According to r²SCAN, a lead dopant on a bismuth site (Pb_Bi) in a sheet of AlBiSe (substitution level 1/12) has a lattice constant a of 3.891 Å, a lattice constant b of 7.684 Å, a height between the outermost atoms of 3.229 Å, a mean distance from the doped site to its 3 nearest neighbours of 3.021 Å and a change in area per atom of -1.340 %.